Simulation summary

| compound | symmetry | case | theory | calculated VBM–CBM gap [eV] |
|---|---|---|---|---|
| tetragonal ordered In0.5Ga0.125Al0.375As | I-4m2 | - | HISS+SOC | 1.42 |
| tetragonal ordered RbSr0.5Ca0.5As | P-4m2 | - | PBEsol+D3(BJ) | 0.98 |
| FrAu3Se2 | C2/m | - | r2SCAN0 | 3.30 |
| half-Heusler ZrPtSn | - | - | HSE06 | 1.33 |
| BeZn2Te3 | Imm2 | - | DSH | 3.02 |
| trigonal TiNbP2 | P-3m1 | in the unit cell of TiWP2 | HSE06 | 0.00 |
| monoclinic AuPS2 | Pm | - | BEEF-vdW | 0.73 |
| orthorhombic SnC | Imm2 | in the unit cell of GeC | HSE03 | 0.00 |
| Sr2Ag2AsPO8 | Amm2 | +2% uniaxial strain along [010], other dimensions held | vdW-DF-C09 | 1.65 |
| rhombohedral ordered In0.6Al0.4Sb | R3m | - | HSE06 | 0.87 |
| orthorhombic TaMoSi | Fmmm | - | HSE06 | 0.00 |
| orthorhombic TiSiC2 | Pmn2_1 | - | BEEF-vdW | 1.12 |